First-principles data

m-hafnium dioxide, Si<sub>Hf</sub>–Sr<sub>Hf</sub> pair, spin-1/2 center with charge -1 and roughly C1 symmetry by DD-PBE0 on HSE06 geometries (remark: this charge is never the stable one) -> spin population summed over all Hf atoms -0.02 electrons, spin population summed over all O atoms 1.02 electrons, spin population summed over all Si atoms 0.00 electrons, spin population summed over all Sr atoms 0.01 electrons
diffusion of the pair of substitutional C and a vacancy on N sites in bulk rock-salt TiN by RPBE (remark: not checked against measurements) -> migration energy 4.13 eV
amorphous InGaZnO4 with 6.9 OH per nm², C atom (in C6H16N2Zr; bonded to 2 H, N and C; one of 2 alike) of the adsorbed product of the step O-H* + O-Zr(NEtMe)3* → (O)2Zr(NEtMe)2* + HNEtMe (earlier: Zr(NEtMe)4 binds at O-H and loses NEtMe as HNEtMe), coverage 0.86 per nm² by r2SCAN ΔSCF on r2SCAN+rVV10 geometries (remark: not checked against measurements; one small patch, and a learned potential made the glass; the surface is metastable, as it has a lower form; the product may have lower forms) -> C 1s CLS relative to the free Zr(NEtMe)4 molecule, C bound to 2 H, N and C -0.52 eV, initial-state part of the C 1s shift (relative to C bonded to 2 H, N and C in gaseous Zr(NEtMe)4) 0.23 eV, final-state (screening) part of the C 1s shift (relative to C bonded to 2 H, N and C in gaseous Zr(NEtMe)4) -0.75 eV
single Mo adatom on the Ta_0.75Mn_0.25 top layer of Ta(110) by PBEsol (remark: the clean slab's structure differs between functionals; the added element's arrangement is assumed) -> closest Mn separation at the energetically most favourable adsorption site 2.19 Å, adatom z coordinate at its ground-state site, with the clean surface's topmost atom at z = 0 1.17 Å, Bader charge at the most stable site -0.45 e, Hirshfeld spin moment (absolute value) of the adsorbed atom at its global-minimum adsorption site 0.00 μ_B
RhSi (space group Pnma), free-standing 0.94 nm diameter [100] nanowire, 28 atoms per repeat, as Rh14Si14 by PBEsol + non-self-consistent spin-orbit coupling on rescaled r2SCAN geometries (remark: partly reconstructed from the ideal cut) -> density of states at the Fermi level 0.433 states/(eV atom)
bixbyite indium sesquioxide (space group Ia-3), point defect Se<sub>O</sub>, overall spin moment 0 μB when the defect charge is +2, 1 μB when it is +1 by HISS (remark: one charge is never the lowest (negative U); from an extrapolated curve; such values missed their lab check) -> lattice relaxation energy in charge state +1, starting from the relaxed structure of charge state +2 1.67 eV, Huang–Rhys factor on the q = +1 potential energy surface, starting from the q = +2 structure 66
copper dialuminide (CuAl<sub>2</sub>) (space group I4/mcm), randomly distributed substitutional S on Al sites, mean over directions with stationary atoms, defect-to-lattice-site ratio 11.9:100, or 18% of the aluminum positions by r2SCAN + Kubo-Greenwood on PBEsol geometries (remark: the lattice partly rebuilt itself on relaxing) -> residual electrical resistivity 112 micro-ohm cm, ratio of residual resistivity ρ<sub>0</sub> to defect content 9.4 μΩ cm per % of sites
SiH2Cl2 adsorbed on Si-terminated Mo3Si(110) precovered with 5.9 I per nm², 1.35 nm² cell by rev-vdW-DF2 (remark: this method missed its lab check on clean surfaces; an adsorbed state may be short-lived; it binds differently on the clean surface) -> adsorption energy relative to that on the clean surface (positive = destabilized) 1.30 eV
wurtzite GaN (space group P63mc), Sn on Ga's site next to a vacancy of N, charge +1, spin 1/2, about C1 symmetry, nucleus: Ga with 4 N at 1.94 to 1.96 Å, 5.18 Å from the atom with the most spin by HSE06 -> e²qQ/h for ⁶⁹Ga 7.91 MHz, EFG asymmetry parameter η 0.69, local spin population from Voronoi analysis 0.008 electrons, s-projected spin magnetization within the atom's PAW sphere 0.003 electrons, N<sub>p</sub>↑ − N<sub>p</sub>↓ in the atom's PAW sphere 0.005 electrons, integrated d spin density inside the atomic PAW sphere 0.001 electrons
amorphous In<sub>3</sub>GaZn<sub>2</sub>O<sub>8</sub> with an amorphous Al<sub>2</sub>O<sub>3</sub> overlayer, O atom (bonded to 1 Zn at 1.94 Å, 1 Ga at 1.99 Å and 1 In at 2.19 Å; 3.1 Å from the defect's centre; 2.7 Å into the amorphous In3GaZn2O8 from the interface) at an O vacancy with added N (charge -1; 0.1 Å into the amorphous In3GaZn2O8 from the interface) in a stack by HSE06 ΔSCF (remark: atoms' shifts narrowly missed their lab check; one small model of the interface) -> core-level shift (CLS) of O 1s from its mean binding energy inside the pristine (defect-free) amorphous In<sub>3</sub>GaZn<sub>2</sub>O<sub>8</sub> -0.23 eV
the intermediate in the aqueous cleavage of the Sn-O bond of Sn(OH)3-OGa(OH)2(H2O) (a cluster model of an oxide of In, Ga, Zn or Sn, such as IGZO or ITO) by H3PO4, 3 further explicit waters, etchant at 1 mol/L, a path on which the metal first binds the new group; at this point: with the bond whole and a new group other than water on the metal by ωB97M-V/SMD//B3LYP-D4 -> Wiberg bond index of the Sn–O bond to the leaving group 0.40, IAO atomic charge at the Sn centre 1.97 e, IAO-derived partial atomic charge on the O being displaced -0.83 e
rutile stannic oxide, point defect Ca<sub>Sn</sub>, overall spin moment 1 μB when the defect charge is -1, 0 μB when it is -2 by HSE06 + one-dimensional multiphonon theory (remark: the carrier changes its orbital on the way; other routes probably dominate; such values missed their lab check badly, and real capture can be far faster) -> direct nonradiative multiphonon electron capture cross section at T = 300 K, initial charge state -1 8.7e-22 cm², direct nonradiative multiphonon electron capture cross section at T = 150 K, initial charge state -1 2.1e-22 cm², direct nonradiative multiphonon electron capture cross section at T = 450 K, initial charge state -1 1.6e-21 cm², direct multiphonon electron capture coefficient at 300 K for the defect in charge state -1 2.1e-14 cm³/s, E<sub>σ</sub> for electron capture near 300 K, initial charge state q = -1 0.05 eV
amorphous SiO<sub>2</sub> with 4.1 OH/nm², band of the Si-O stretch of OH bonded to Si (mixed with the motion of the slab's own bonds; the lower in wavenumber of 2 such; one mode per cell) at the reacting site before the step O-H* + O-MoOCl3* → (O)2MoOCl2* + HCl (earlier: MoOCl4 binds at O-H and loses Cl as HCl), 1.5 nm² supercell by r2SCAN+rVV10 (remark: one small patch, and a learned potential made the glass) -> mean internuclear distance r of the bonds taking part in the stretch 1.621 Å, interatomic force constant along the bond axis, from the Cartesian Hessian 27.6 eV/Å², participation of the named motion in the band 69 %
vacancy-compensated Ba-doped Pca2₁ Hf<sub>0.5</sub>Zr<sub>0.5</sub>O<sub>2</sub>, Ba on 3.12% of cation sites and vacancies on 1.56% of O sites, biaxially strained (-2%) (001) film, single Zr<sub>16</sub>Hf<sub>15</sub>BaO<sub>63</sub> SQS, coherent polarization reversal by exchange of the polar and nonpolar spacer layers by r2SCAN+rVV10 (remark: not checked against measurements) -> activation barrier for ferroelectric switching 80.1 meV per formula unit, relative energy of the reversed state (initial state = 0, dopants not redistributed) 38.8 meV per formula unit, half of the polarisation reversal 2P_s along the c-axis 55.4 μC cm⁻²
the reaction Ni(EtCp)* + H* → Ni* + EtCpH* on Al-terminated Ni2Al3(10-11), EtCpH: 1-ethylcyclopentadiene by rev-vdW-DF2 (remark: the surface itself rearranges; the saddle is only one stage's, and another may be higher; DFT didn't follow the whole path) -> breaking Ni-C bond distance at the TS 2.10 Å, C-H bond length in the transition state (forming bond) 1.11 Å, ν‡ (magnitude of the imaginary frequency, fixed slab) 49 1/cm, zero-point energy correction to the forward activation energy 0.06 eV
amorphous Ga-Zn oxide (Ga:Zn = 5:1), Ga atom (bonded to 5 O; 3.12 Å from the defect) at interstitial H (charge -1; as a hydroxyl; nearest metals Ga at 2.2 Å, Zn at 2.5 Å, Ga at 2.5 Å, Ga at 2.7 Å and Ga at 3.1 Å) by HSE06 on r2SCAN geometries (remark: such values missed their lab check; a learned potential made the glass; metals trap two of the electrons; includes a lasting rearrangement of the glass) -> ⁷¹Ga quadrupole coupling C_Q (eQV_zz/h) -18.0 MHz
ordered Hf<sub>0.5</sub>Zr<sub>0.5</sub>O<sub>2</sub> (space group Pc), F<sub>O</sub>–Sc<sub>Hf</sub> pair, polar orthorhombic phase, Hf and Zr in alternate (001) planes, charge -1, spin 1/2, on the O site with 2 Hf and 1 Zr at a mean 2.11 Å, about C1 symmetry, nucleus: Zr with 6 O at 2.08 to 2.27 Å and 1 F at 2.34 Å, with the most spin by PBEsol on HSE06 geometries (remark: hardly checked against measurements for such a metal; the orbital term is left out, and may be large; the isotropic part lacks core polarization) -> axial hyperfine parameter b of ⁹¹Zr (defined by A∥ = a + 2b) -14.6 MHz
monolayer Ga<sub>2</sub>SSe<sub>2</sub> in the α-In<sub>2</sub>Se<sub>3</sub> structure with atomic sequence Se–Ga–S–Ga–Se from bottom to top, in a form that is polar, but stacked as AbBaC, on its own relaxed lattice by PBEsol (remark: not checked against measurements) -> energy relative to the polar phase 14.63 meV per 5-atom cell
bilayer of MoSiGeN4 (N-Si-N-Mo-N-Ge-N from the bottom) on MoSi2N4 in AbBcBbA BaAcAaB stacking, stacking notation starts at the bottom, capitals mark anions, common in-plane lattice imposed on the layers by rev-vdW-DF2 with spin-orbit coupling (remark: not checked against measurements) -> valence band maximum at the Γ point with respect to the top-surface vacuum level -6.018 eV, wavefunction weight on layer 1 from the bottom at the valence band edge E<sub>v</sub> 48 %, wavefunction weight on layer 2 from the bottom at the valence band edge E<sub>v</sub> 52 %, conduction band minimum at K relative to the top vacuum level -4.519 eV, layer-projected weight of the conduction band minimum (CBM) on layer 1 from the bottom 0.00 %, layer-projected weight of the conduction band minimum (CBM) on layer 2 from the bottom 100 %
Si(001)-2×1 surface without adsorbates, band of the Si-N stretch of NH2 bonded to Si (one mode per cell) at the reacting site after the step NH3(g) → NH2* + H* (at the two atoms of one dimer (bare Si and bare Si)), 2.4 nm² supercell by rev-vdW-DF2 (remark: not checked against measurements; the product may have lower forms) -> IR intensity per cell with the field normal to the surface 12 km/mol
monoclinic gallia, point defect Re<sub>Ga</sub>, charge +2, spin 1, on the Ga site with 6 O at a mean 2.00 Å, about C1 symmetry, nucleus: Ga with 4 O at 1.81 to 1.92 Å, 3.41 Å from the atom with the most spin by HSE06 -> e²qQ/h for ⁶⁹Ga 32.8 MHz, EFG asymmetry parameter η 0.15, local spin population from Voronoi analysis 0.008 electrons, s-projected spin magnetization within the atom's PAW sphere 0.003 electrons, N<sub>p</sub>↑ − N<sub>p</sub>↓ in the atom's PAW sphere 0.006 electrons, integrated d spin density inside the atomic PAW sphere 0.001 electrons
an extra Be atom in amorphous Ru50Zr50, relaxed from the largest voids, mean over sites by RPBE on r2SCAN geometries (remark: the same calculation in r2SCAN missed its lab check; a learned potential made the glass; some hops end in hardly any well; single hops understate the barrier to diffusion) -> lowest single-hop migration barrier 1.07 eV
DMATMS adsorbed on the bare Ni(100) surface, non-dissociative adsorption, θ = 1.04 nm⁻² by r2SCAN+rVV10 -> shortest N(adsorbate)-Ni(surface) bond length 2.10 Å, largest adsorption-induced change in Si-N bond length 0.086 Å, largest adsorption-induced change in C-N bond length 0.030 Å, largest adsorption-induced change in C-H bond length 0.015 Å
a-InZnO (In:Zn = 1:2), O atom (bonded to 2 In and 2 Zn; 3.46 Å from the defect) at an O vacancy (charge +2; the missing O was bonded to 5 Zn; nearest metals Zn at 2.0 Å, Zn at 2.1 Å, Zn at 2.1 Å, Zn at 2.5 Å and Zn at 2.5 Å) by HSE06 on r2SCAN geometries (remark: such values missed their lab check; a learned potential made the glass; includes a lasting rearrangement of the glass; the sign means little, as η is near 1) -> ¹⁷O QCC (C_Q) -2.02 MHz
threefold-coordinated Ga with a dangling bond, bonded to two Sb and one O, near the interface of Al<sub>2</sub>O<sub>3</sub> on the Ga-terminated GaSb(001) surface, 0.2 Å into the GaSb from interface 1, the upper cation-terminated (001) face of GaSb against Al2O3, total charge 0, reaction: Ga• + HF → Ga-F + H by HISS (remark: one path at one site in one model; the released atom ends up bonded, not free; an end point may not be fully relaxed; the products have a lower arrangement; not checked against measurements) -> final-state energy on the reaction path, measured from the unreacted neutral dangling bond and isolated HF -0.44 eV
gaseous P(OH)(OiPr)2, name: hydroxydiisopropoxyphosphine by ωB97M-V//ωB97X-D3(BJ) -> O 2p character of the orbital vacated on vertical ionization 42 %, P 3p character of the orbital vacated on vertical ionization 28 %, P 3s character of the orbital vacated on vertical ionization 19 %, H 1s character of the orbital vacated on vertical ionization 5 %, hole-orbital RMS radius (vertical ionisation) 1.7 Å
Si<sub>3</sub>Ge in the P-4m2 structure with 6.25% substitution of Ge by Be (7.5×10²⁰ cm⁻³), ordered alloy, neutral dopants in a periodic supercell, undoped r2SCAN lattice parameters, without SOC by LAK on r2SCAN geometries (remark: the same calculation in HSE06 missed its lab check) -> hole optical effective mass 0.397 m_0, unscreened plasma frequency 2.29 eV
reaction in which H<sub>2</sub>SO<sub>5</sub> in water oxidizes the silicon–germanium bond of the SiGe model cluster Si(GeH<sub>3</sub>)<sub>2</sub>(OH)-GeH<sub>3</sub>, stepwise oxidation mechanism, with 3 additional explicit waters, etchant as a preformed complex at 1 M by ωB97M-V/SMD//B3LYP-D4 (remark: this method missed its lab check) -> reactant-complex free energy at 25 °C, referenced to the free reactants 16.8 kJ/mol, G(adduct intermediate) − G(separated reactants) at 25 °C 74.4 kJ/mol, ΔG(TS2) vs. separated reactants, Ge–O bond forming, Si–Ge and O–O bonds breaking, 2 H transfers, T = 25 °C 82.6 kJ/mol, Gibbs energy ΔG of the post-reactive complex relative to the reactants at infinite separation (25 °C) -439.5 kJ/mol
a-InZnO (In:Zn = 2:1), O atom (bonded to 3 In and 1 Zn; 3.01 Å from the defect) at interstitial H (charge -1; as a hydroxyl; nearest metals In at 2.2 Å, In at 2.5 Å, Zn at 2.5 Å, In at 2.9 Å and Zn at 3.2 Å) by HSE06 on r2SCAN geometries (remark: such values missed their lab check; a learned potential made the glass; it may ionize in a larger cell; metals trap two of the electrons, and in HSE06 such forms are almost never as stable as charge +1) -> ¹⁷O QCC (C_Q) 2.01 MHz
a parallel bilayer of GaSe-type AlSe on SnS2 in AbC BccB stacking, sites lettered from the bottom, anions in capitals, strained to a common lattice by rev-vdW-DF2 with spin-orbit coupling (remark: not checked against measurements) -> energy of the top of the valence band measured from the vacuum level on the upper side, at 0.31 of the distance from Γ to K -5.997 eV, wavefunction weight on layer 1 from the bottom at the valence band edge E<sub>v</sub> 9 %, wavefunction weight on layer 2 from the bottom at the valence band edge E<sub>v</sub> 91 %, E<sub>CBM</sub> at M w.r.t. the vacuum above the top surface -5.391 eV, layer-projected weight of the conduction band minimum (CBM) on layer 1 from the bottom 98 %, layer-projected weight of the conduction band minimum (CBM) on layer 2 from the bottom 2 %
Ir(111) surface step CH<sub>3</sub>CH<sub>2</sub>I(a) → C<sub>2</sub>H<sub>5</sub>(a) + I(a) (1.9 MeCp/nm² preadsorbed), 1.61 nm² surface supercell by harmonic transition-state theory on r2SCAN+rVV10//rev-vdW-DF2 (remark: the same calculation in rev-vdW-DF2 missed its lab check on clean surfaces' barriers; any barrier to entering the layer is left out; further bonds break past the saddle) -> log₁₀ of the reaction probability per gas-surface collision at 300 °C, without blocking by the layer 0.0
vacancy-compensated In-doped Pca2₁ HfO<sub>2</sub>, In on 6.25% of cation sites and vacancies on 1.56% of O sites, biaxially strained (-2%) (111) film, single Hf<sub>30</sub>In<sub>2</sub>O<sub>63</sub> SQS, coherent polarization reversal by exchange of the polar and nonpolar spacer layers by PBEsol (remark: the same calculation in r2SCAN+rVV10 missed its lab check; real films switch at far lower fields) -> forward-switching intrinsic E<sub>c</sub>, from the steepest gradient of the energy–polarization path 11.2 MV/cm, intrinsic coercive field from the maximum slope of the switching path, backward 8.7 MV/cm